- ordered InSe0.25S0.75 (P1), (001)-plane biaxial strain: +0.75%: PBE+D3(BJ) calculated band-gap energy 0.87 eV